Computed values

D8m pentatungsten trisilicide
functional: r²SCAN
V/N: 14.3 Å³/atom

HfZrO4 (P21)
functional: r²SCAN
V/N: 11.6 Å³/atom

YMnZr5Mo11O48 (Cm, no. 8)
functional: r²SCAN+rVV10
V/N: 15.2 Å³/atom

Rb4V2O7 (P-3m1)
functional: r²SCAN
V/N: 19.6 Å³/atom